Computed values

barium titanium antimonide (Ba4TiSb4) in P-43n, cubic
functional: r2SCAN+rVV10
crystal density: 4.98 g cm⁻³
energy above the lowest-energy combination of other phases: 0 meV atom⁻¹
cohesion energy: 3.95 eV per atom

Ag3SbSe4 in I-42m
functional: r2SCAN+rVV10
crystal density: 5.82 g cm⁻³
energy above the lowest-energy combination of other phases: 52 meV atom⁻¹
cohesion energy: 3.01 eV per atom

CuGePS in Pmn21, orthorhombic
functional: DFT (r2SCAN)
crystal density: 4.42 g cm⁻³
energy above the lowest-energy combination of other phases: 10 meV atom⁻¹
cohesion energy: 3.81 eV per atom

CrFO4Y in P21/c, monoclinic
functional: DFT (r2SCAN)
crystal density: 4.05 g cm⁻³
energy above the lowest-energy combination of other phases: 8 meV atom⁻¹
cohesion energy: 5.70 eV per atom

Ca-Cu compound CaCu in P21/m, monoclinic
functional: DFT (r2SCAN)
crystal density: 3.65 g cm⁻³
energy above the lowest-energy combination of other phases: -10 meV atom⁻¹
cohesion energy: 3.10 eV per atom
density of states at the Fermi energy: 0.48 per eV per atom
measured: density 3.53 g/cm³ (β, X-ray diffraction)

Au2O3Si in P212121, orthorhombic
functional: DFT (r2SCAN)
crystal density: 9.12 g cm⁻³
energy above the lowest-energy combination of other phases: 207 meV atom⁻¹
cohesion energy: 4.65 eV per atom

V2SiO5 in P-1
functional: DFT (r2SCAN)
crystal density: 4.21 g cm⁻³
energy above the lowest-energy combination of other phases: 19 meV atom⁻¹
cohesion energy: 6.30 eV per atom

In23Se28 in Cm
functional: r2SCAN+rVV10
crystal density: 6.10 g cm⁻³
energy above the lowest-energy combination of other phases: 22 meV atom⁻¹
cohesion energy: 3.32 eV per atom
density of states at the Fermi energy: 0.14 per eV per atom

Dy-Cu-Ga compound Dy3Cu2Ga3 in Cmcm, orthorhombic
functional: DFT (r2SCAN)
crystal density: 8.62 g cm⁻³
energy above the lowest-energy combination of other phases: 19 meV atom⁻¹
density of states at the Fermi energy: 0.56 per eV per atom

Sb2SiTe4 in R3m, rhombohedral
functional: r2SCAN+rVV10
crystal density: 6.11 g cm⁻³
energy above the lowest-energy combination of other phases: 111 meV atom⁻¹
cohesion energy: 2.94 eV per atom

Bi31MnO32Se16 in P4mm, tetragonal
functional: DFT (r2SCAN)
crystal density: 9.28 g cm⁻³
energy above the lowest-energy combination of other phases: 11 meV atom⁻¹
cohesion energy: 3.63 eV per atom

Ba2GeSe2Te2 in P21/m, monoclinic
functional: r2SCAN+rVV10
crystal density: 5.32 g cm⁻³
energy above the lowest-energy combination of other phases: -10 meV atom⁻¹
cohesion energy: 4.14 eV per atom